Computed values

PET-OMAD-S (machine-learned potential) gives Cu3InRh2O6 (C2/m) a G_VRH of 38.09 GPa, a Young's modulus (Voigt–Reuss–Hill average) of 105.8 GPa, a highest Gamma-point phonon wavenumber of the calculated cell of 688.4 1/cm, an excess enthalpy over a mechanical mixture of R-3m CuRhO2 and R-3m CuInO2 of 16.20 meV/atom, a Poisson's ratio ν_H in the Hill approximation of 0.389 and a longitudinal sound speed in the polycrystalline material of 5.523 km s⁻¹. PBEsol gives HfNH (#216) a G_VRH of 110.3 GPa, a Young's modulus (Voigt–Reuss–Hill average) of 283.4 GPa, a c11 of 388.4 GPa, a c12 of 134.1 GPa and a c44 of 100.3 GPa. PET-OMAD-S (machine-learned potential) predicts that MoAs2 (C2/m) has a G_VRH of 83.84 GPa, a Young's modulus (Voigt–Reuss–Hill average) of 210.7 GPa, a Poisson's ratio ν_H in the Hill approximation of 0.256, a longitudinal sound speed in the polycrystalline material of 5.578 km s⁻¹, a shear sound speed (polycrystalline) of 3.192 km s⁻¹ and a Debye temperature from elastic constants of 414.5 K. PET-OMAD-S (machine-learned potential) gives B2Al4P3As3 (#156) a G_VRH of 42.81 GPa, a Young's modulus (Voigt–Reuss–Hill average) of 110.0 GPa, a c11 of 130.2 GPa, a c12 of 55.52 GPa, a c13 of 49.05 GPa and a c33 of 215.5 GPa.